Calculated properties

* gaseous GaF3(C2H4), name: (ethylene)trifluorogallium: binary-encounter-Bethe (BEB) theory on G0W0 levels//ωB97X-D3(BJ) (remark: not checked against measurements) electron-impact total ionization cross section (TICS) at 200 eV 9.88 Å², electron-impact total ionization cross section (TICS) at 500 eV 6.53 Å², electron-impact total ionization cross section (TICS) at 1000 eV 4.19 Å²
* 180° polarization domain wall on the (010) plane of orthorhombic Hf0.375Zr0.625O2 (space group No. 29, Pca2_1), tetragonal component switched, polar layers matched across the boundary, locally orthorhombic Pbca, one sample of random alloy disorder on 168 sites: HSE06 on r²SCAN+rVV10 geometries (remark: not checked against measurements) γDW -9 mJ/m²
* rock salt AlN with Li on 4.17% of the cation sites and P on 4.17% of the cation sites, stress-free, one quasi-random Al44Li2P2N48 cell: DFT-r2SCAN (remark: not checked against measurements) unit-cell dimension a 4.036 Å
* monoclinic HfO2 (-111) surface after fluorination (18.3 × 10¹⁴ F atoms/cm²), C atom (bonded to 3 H and Al; one of 2 alike) of intact adsorbed AlMe3, surface concentration Γ = 0.76 nm⁻²: r²SCAN ΔSCF on r²SCAN+rVV10 geometries (remark: not checked against measurements; the surface is metastable, as it has a lower form; partly dissociated, with a bond stretched by over 18%; at best metastable, as a reacted form is lower; a bond of the surface opens) C 1s XPS chemical shift vs. gas-phase Al(CH3)3 (its C bonded to 3 H and Al) 0.20 eV, ΔBE_initial(C 1s) vs. C bonded to 3 H and Al in AlMe3(g) 1.06 eV, relaxation part of the C 1s core-level binding-energy shift relative to C with 3 H and Al neighbors in isolated gas-phase trimethylaluminum -0.86 eV
* amorphous gallium zinc oxide with an atomic Ga:Zn ratio of 2:1, H atom (neighbours Ga at 1.57 Å (which has 3 O), Zn at 2.01 Å (4 O); nearest O at 2.57 and 2.71 Å) at an O vacancy holding one H (charge -1; as H on metal; the missing O was bonded to 2 Ga and 1 Zn; nearest metals Ga at 1.7 Å, Zn at 2.0 Å, Ga at 2.5 Å, Zn at 3.0 Å and Ga at 3.1 Å): LAK on r²SCAN geometries (remark: such values missed their lab check, which had only other elements; a learned potential made the glass; metals trap two of the electrons) ²H C_Q 0.080 MHz, EFG asymmetry parameter η 0.22
* diamond(100)-(2×1) surface whose dimer atoms each carry one F, etch step (*C)2(*CF)CF + F(g) → (*C)(*CF)CF2 + *C• (F• breaking the C-C back bond), periodic surface cell, 1.01 nm² in area: r²SCAN+rVV10 interatomic C-F distance in the activated complex (bond made by the reaction) 1.76 Å, C···C separation in the transition state, a bond that is broken 1.84 Å, lower bound on the barrier's imaginary frequency along the reaction coordinate at the transition state 294 cm^-1
* (0001)-oriented alpha-quartz SiO2 substrate with 9.7 geminal surface hydroxyls per nm², ordered monolayer of the aminosilane C11H19NSi (O-H* + R-SiMe2(NMe2) → O-SiMe2R* + HNMe2, R = benzyl): rev-vdW-DF2 (remark: this kind of calculation missed its lab check) coverage Γ of lowest E per molecule (tested at 1.95, 2.44 and 3.25) 2.44 molecules/nm²
* TiSi2O6 in the amorphous state, one Ne atom, lowest-energy site in one cell, centered 3.03 Å from the nearest atom of the pristine glass, shortest contact Ne–O 3.03 Å: rev-vdW-DF2 on r²SCAN+rVV10 geometries (remark: not checked against measurements; a learned potential made the glass) E(host + dissolved gas) − E(host) − E(free gas) -0.10 eV
* tantalum disilicide (P6222, hexagonal), one B atom captured by the Ta monovacancy, nearest neighbors of B: 4 Si: r²SCAN+rVV10 on rescaled r²SCAN geometries (remark: not checked against measurements) binding energy of interstitial boron to the vacancy excluding ZPE (positive for attraction) 0.68 eV, B–vacancy binding energy (relative to interstitial B, positive for attraction, with r2SCAN ZPE correction) 0.68 eV
* gaseous Ni(Me-amd)2, name: bis(N,N'-dimethylacetamidinato)nickel: B2GP-PLYP-D3(BJ)//ωB97X-D3(BJ) ΔE_elec(triplet − singlet) 0.37 eV
* the reaction AlH3(N(CH3)3)* → AlH2(N(CH3)3)* + H* on Ir(111) precovered with 2.5 Me-amd per nm², 1.61 nm² cell, Me-amd: N,N'-dimethylacetamidinate: optB88-vdW//rev-vdW-DF2 (remark: the same calculation in rev-vdW-DF2 missed its lab check on clean surfaces' barriers; the clean surface's cell may differ in width) transition-state destabilisation relative to the clean surface, both energies referenced to the gas (positive = less stable) 1.17 eV
* Ti(CH3)Cp2 adsorbed on Si/Ti-terminated Ti5Si3(0001): rev-vdW-DF2 (remark: the program warned about an electronic state; an adsorbate's ring lies on the surface, and has nearly left its metal; some starts fell apart, so it may be short-lived) Bader net charge Q_ads -1.51 e, work function shift on adsorption at 1 adsorbate per 1.44 nm² -0.80 eV, highest harmonic wavenumber of the adsorbate 3159 cm^-1
* Mg diffusion along the coincidence interface of Cu(111) with bcc Ta(110), 14:10 surface unit cells, twist angle 10.2°, in-plane strain in Ta of 3.1% and -2.7%: DFT-r2SCAN (remark: this method missed its lab check; an idealized interface) activation energy for diffusion along [-101] (including any defect formation energy) 1.64 eV, activation energy for diffusion along [1-21] (including any defect formation energy) 1.64 eV, change in diffusion activation energy from bulk to boundary (direction of lowest activation energy) -0.15 eV, difference between grain-boundary and bulk activation energies plus segregation energy (lowest-barrier direction) -0.31 eV
* reaction SiH3CH3* → CH3* + SiH3* on Ni-terminated δ-Ni2Si(100) (axes b < a < c) precovered with 2.9 CH2CHCH2 per nm², slab area 1.05 × 10⁻¹⁴ cm² per cell: r²SCAN+rVV10//rev-vdW-DF2 (remark: not checked against measurements; the layer rearranges into a higher form than its reference, and a lower one may exist) reaction energy relative to isolated adsorbed species, without coadsorbate interactions 0.28 eV
* clean (111) surface of Cu2O, Si atom (in SiH3; bonded to 3 H, and to 3 Cu of the surface) of reacted Si2H6 (split into SiH3 (on Cu and O) and SiH3 (on Cu)), surface concentration Γ = 0.81 nm⁻²: PBEsol ΔSCF on r²SCAN+rVV10 geometries (remark: not checked against measurements; another termination may be more stable; the surface is metastable, as it has a lower form; includes a rearrangement of the slab; other products may be lower) Si 2p3/2 core-level shift with respect to Si bound to 3 H and another Si in gaseous Si2H6 -1.19 eV
* dissociation of adsorbed Co(CO)3(NO) into adsorbed Co(CO)2(NO) and CO on the Co/Si-terminated CoSi(100) surface bearing 12.8 H atoms per nm², slab area 1.17 × 10⁻¹⁴ cm² per cell: RPBE//rev-vdW-DF2 (remark: the layer rearranges into a higher form than its reference, and a lower one may exist; an adsorbed state may be short-lived; it may split as it lands; the barrier may be far too high, as the top wasn't joined to the reactant; no saddle, as the path falls straight to the products; the reactant is unbound in this method, so this means little) peak energy of the proposed reaction pathway with respect to the adsorbed reactant 0.23 eV
* aluminum nitride, Y_Al–N_i, q = +2, S = 1/2, approximately C1 symmetry: PBEsol on HSE06 geometries total spin population on the Al atoms 0.09 electrons, total spin population on the N atoms 0.90 electrons, total spin population on the Y atoms 0.01 electrons
* non-crystalline In–Ga–Zn oxide with [In]:[Ga]:[Zn] = 1:4:1, O atom (bonded to 2 Ga and 1 Zn; 3.69 Å from the defect) at an O vacancy holding one H (charge -1; as H on metal; the missing O was bonded to 1 In, 1 Ga and 1 Zn; nearest metals Zn at 2.2 Å, Ga at 2.2 Å, In at 2.5 Å, Ga at 2.8 Å and Zn at 3.1 Å): DFT-r2SCAN (remark: not checked against measurements; a learned potential made the glass; it may ionize in a larger cell; metals trap two of the electrons, and in HSE06 such forms are almost never as stable as charge +1; without the cell's charged background, about 0.2 eV higher per unit of positive charge; with the core hole its sign may differ) initial-state O 1s core-level binding energy shift relative to the O average in the defect-free film 0.33 eV, ΔEB(O 1s, initial state) with respect to the same site in the defect-free cell -0.10 eV
* cubic ZnS (F-43m) with Al on 6.25% of the Zn sites (1.6×10²¹ cm⁻³), periodic array of neutral dopants, at the undoped r2SCAN lattice, no spin-orbit coupling: LAK on r²SCAN geometries (remark: not checked against measurements) height of the Fermi level above the conduction band bottom for rigid-band doping of the pure crystal to the same free-electron density 1.079 eV, DOS(EF) of the pristine host under equivalent rigid-band electron doping 8.2e+21 per eV per cm³
* SiC (P63mc), interstitial He at the C core of the basal 90° Shockley partial, 4H polytype, Burgers vector 1/3⟨1-100⟩, line along ⟨11-20⟩, glide plane (0001), core structure: glide set, with the single-period reconstruction, one defect per 12.3 Å of line: DFT-r2SCAN (remark: this method missed its lab check in Si; the clean core has a lower form, which was corrected for) binding energy to the dislocation in charge state 0 (positive = attractive) 0.68 eV
* the gas-phase insertion TaBr5 + GeH2 → Ta(GeH2Br)Br4: ωB97X-D3(BJ) (remark: the bond is only partly broken in the product) Hirshfeld charge on Ta in the product 0.37 e, Hirshfeld charge on Ge in the product 0.18 e
* InGaZnO4 in the amorphous state, In atom (bonded to 5 O; 2.68 Å from the defect) at an O vacancy holding two H (charge 0; as one H on metal and a hydroxyl; the missing O was bonded to 3 In; nearest metals In at 2.0 Å, In at 2.2 Å, In at 2.3 Å, Zn at 3.0 Å and In at 3.2 Å): DFT-r2SCAN (remark: such values missed their lab check, which had only other elements; a learned potential made the glass; includes a lasting rearrangement of the glass) C_Q(¹¹⁵In) 411 MHz, EFG asymmetry parameter η 0.24
* non-crystalline In–Ga–Zn oxide with [In]:[Ga]:[Zn] = 3:1:2, O atom (bonded to 1 In, 1 Ga and 1 Zn; 3.62 Å from the defect) at an O vacancy (charge +2; the missing O was bonded to 2 In and 1 Zn; nearest metals Zn at 2.2 Å, In at 2.3 Å, In at 2.4 Å, Zn at 2.7 Å and In at 3.0 Å): LAK on r²SCAN geometries (remark: such values missed their lab check; a learned potential made the glass; includes a lasting rearrangement of the glass) nuclear quadrupole coupling constant C_Q of ¹⁷O 4.86 MHz
* AlHBr2 adsorbed on Al-terminated D023-ZrAl3(110): RPBE//rev-vdW-DF2 (remark: the same calculation in rev-vdW-DF2 missed its lab check on binding energies) G_ads (harmonic), 10 Pa, 200 °C -0.30 eV, G_ads (harmonic), 10 Pa, 300 °C -0.04 eV, G_ads (harmonic), 10 Pa, 400 °C 0.23 eV